First-principles data

| Crystal | Symmetry | Theory | Remark | Result |
|---|---|---|---|---|
| RbYSnBr6 | P312, trigonal | vdW-DF2 | - | hole effective mass (harmonic mean over directions) 3.711 mₑ |
| Li5AgSb2O8 | P-4, tetragonal | AM05 | doubtful | hole effective mass (harmonic mean over directions) 4.463 mₑ |
| CsBeAs | P-6m2 | PBEsol | - | hole effective mass (harmonic mean over directions) 0.378 mₑ; modulus of rigidity (Hill average) 28.09 GPa; modulus of elasticity (Hill average) 68.17 GPa; stiffness matrix element C11 101.2 GPa; stiffness matrix element C12 26.54 GPa |
| CuGaC4P2N2 | Cmm2, orthorhombic | r2SCAN+D3(BJ)-ATM | doubtful: it relaxed to a cell whose proportions differ from the given one's by over 8% | hole effective mass (harmonic mean over directions) 1.994 mₑ; highest phonon frequency at q = 0 for the cell used in the calculation 2284 cm-1; excess enthalpy over a mechanical mixture of P-43m CuGaC4N4 and P-43m CuGaC4P4 -42.07 meV/atom |
| Ga2SnI6 | R3, rhombohedral | PBEsol+D3(BJ) | - | hole effective mass (harmonic mean over directions) 1.540 mₑ; modulus of rigidity (Hill average) 9.94 GPa; modulus of elasticity (Hill average) 26.03 GPa; stiffness matrix element C11 41.82 GPa; stiffness matrix element C12 13.80 GPa; stiffness matrix element C13 15.33 GPa |
| RbMgAsBr6 | P312 | PBEsol | doubtful | hole effective mass (harmonic mean over directions) 5.573 mₑ |
| Sb2S2Te | R-3m, rhombohedral | optB86b-vdW | doubtful | hole effective mass (harmonic mean over directions) 0.477 mₑ |
| Ba2Cd2O2SeTe | P3m1, trigonal | r2SCAN | - | hole effective mass (harmonic mean over directions) 0.390 mₑ |
| CsHgBrICl | P2_1/m, monoclinic | PBEsol+D3 | - | hole effective mass (harmonic mean over directions) 1.425 mₑ |
| Na2AgBr3 | Immm, orthorhombic | rMGGAC | doubtful | hole effective mass (harmonic mean over directions) 1.391 mₑ |
| MgZn3Se4 | P-43m, cubic | r2SCAN-L | - | hole effective mass (harmonic mean over directions) 0.342 mₑ |
| SnTiO3 | P2_1/m, monoclinic | PBEsol | - | hole effective mass (harmonic mean over directions) 1.212 mₑ; modulus of rigidity (Hill average) 27.46 GPa; modulus of elasticity (Hill average) 68.29 GPa; νH 0.244; longitudinal acoustic velocity (polycrystalline average) 4.011 km s⁻¹ |